| formula | functional | E_seg relative to the bulk [eV] | electron injection barrier shift [eV] | change in volume relative to the undoped structure [Å3] |
|---|---|---|---|---|
| B for Si in plane 4 (site 1, with 2 Ge and 2 Si as neighbours) at a contact of amorphous Ti0.50(Si,Ge)0.50 on Si0.5Ge0.5, sample 1 | r²SCAN (VASP, relaxed) | -0.36 | 0.836 | -11.1 |